Calculated properties

titanium arsenide (Ti2As) (P4/nmm, no. 129) (lattice fixed to that of Sc2As) was studied in mBEEF, where its calculated band gap equals 0.00 eV.
ZrAuF6 (P-1) was studied in HSE06+D3(BJ) (remark: without LO-TO splitting), where its highest zone-center phonon frequency equals 620 cm-1.
AlAgGeSe4 (I-4, no. 82) was studied in DFT (r2SCAN), where its lattice constant a equals 5.852 Å, its lattice constant c equals 10.41 Å, its density equals 4.877 g/cm³, its mean distance to the nearest neighbour equals 2.423 Å and its mean distance from Se to its 3 nearest neighbours equals 2.482 Å.
Within DFT (r2SCAN), ordered Mg0.5Zn0.5O (Cmmm, no. 65) ((001) in-plane biaxial strain of +0.75%) is found to have an energy relative to the unstrained cell of 0.595 meV/atom and a mean in-plane stress, positive in tension of 1.095 GPa.
ordered Sc0.5In0.5N (P4/nmm, no. 129) ((001) in-plane biaxial strain of +0.75%) was studied in SCAN, where its calculated smallest direct gap equals 1.032 eV.
In the lab, Si0.5Ge0.5 (alloy, amorphous) shows an optical gap of 1.45 eV (film, hydrogenated a-Si,Ge:H, about 50 at.% Ge, glow discharge, Tauc plot). Within hybrid DFT (HSE06), ordered Si0.5Ge0.5 (Cm, no. 8) (at 3 GPa) is found to have a calculated band gap of 0.96 eV.
Within MS2, intermetallic CaPtGaAl2 (I4mm, no. 107) is found to have a density of states within about 0.2 eV of the Fermi level of 0.401 states/eV per atom.
calcium aluminum niobium oxide (Ca2AlNbO6) (I4/m, no. 87) (lattice fixed to that of Sr2AlNbO6) was studied in DFT (PBEsol), where its mean distance to the nearest neighbour equals 2.049 Å and its mean distance from the Ca site to its 12 nearest neighbours equals 2.755 Å.
Ta4CN (P-3m1, no. 164) was studied in hybrid DFT (HSE06), where its formation energy equals -0.86 eV/atom.
ordered Cd0.25Zn0.75Se (P-4m2, no. 115) ((110) in-plane biaxial strain of +0.75%) was studied in DFT (r2SCAN), where its lowest optical phonon at the zone centre (negative if imaginary) equals 44.88 cm⁻¹.
Within DFT (r2SCAN), Hg2Zn3PbS5Se (Cm, no. 8) is found to have a calculated smallest direct gap of 1.138 eV.
ZrNbAl6 (C2/m) was studied in DFT (PBEsol), where its phonon-limited resistivity at 300 K equals 18.5 μΩ cm.
intermetallic Rh2Co3Ni (C2/m, no. 12) (ε_[001] = -1%, uniaxial) was studied in DFT (r2SCAN), where its density of states within about 0.2 eV of the Fermi level equals 0.883 states/eV per atom, its spin polarisation near the Fermi level equals -59.55 %, its largest spin moment on one atom equals 2.086 μB, its energy relative to the unstrained cell equals 0.725 meV/atom and its uniaxial stress, positive in tension equals -1.722 GPa.
Within HSE06+BSE, CaSrSF2 (I4mm, no. 107) (superlattice with a 1 + 1 repeat) is found to have a binding energy of the lowest direct exciton of 0.671 eV, an energy of the lowest bright exciton of 3.999 eV and a refractive index at 589 nm with excitons of 2.107.
Within DFT (PBEsol), intermetallic Ta5Co (Cmmm, no. 65) is found to have a density of states within about 0.2 eV of the Fermi level of 0.757 states/eV per atom, a spin polarisation near the Fermi level of 5.08 %, a shear modulus (Hill average) of 75.74 GPa, a Young's modulus (Hill average) of 203.3 GPa, a largest spin moment on one atom of 0.669 μB and a Poisson's ratio (Hill average) of 0.342.
Within v2-sregTM, full-Heusler FeCo2Si is found to have a calculated band gap of 0.00 eV.